CoInCr4Se8 [F-43m] was studied in DFT-r2SCAN, where its local magnetic moment on Co equals -2.28 μB and its local magnetic moment on Cr equals 3.02 μB.
Ba6NpO8 [Fm-3m, No. 225] was studied in r2SCAN+U, where its local magnetic moment on Np equals 2.64 μB.
Within r2SCAN+rVV10, V4SbTe8 [F-43m, No. 216] is found to have a local magnetic moment on V of 2.05 μB and a local magnetic moment on Sb of 0.05 μB.
Within DFT-r2SCAN, FeNi2P [Pnma, No. 62] is found to have a local magnetic moment on Fe of 2.90 μB and a local magnetic moment on Ni of 0.18 μB.
K2TlCu2Cl6 [C2/m, No. 12] was studied in r2SCAN+U+rVV10, where its local magnetic moment on Cu equals 0.30 μB.
BaAuO2 [P63/mmc] was studied in DFT-r2SCAN, where its local magnetic moment on Au equals 0.25 μB and its local magnetic moment on O equals 0.32 μB.
Cu2Mn2O7 [Fdd2, No. 43] was studied in r2SCAN+U, where its local magnetic moment on Cu equals -0.66 μB and its local magnetic moment on Mn equals 1.55 μB.
Within DFT-r2SCAN, Fe3GaAl [R-3m, No. 166] is found to have a local magnetic moment on Fe of 2.38 μB, a local magnetic moment on Ga of -0.11 μB and a local magnetic moment on Al of -0.16 μB.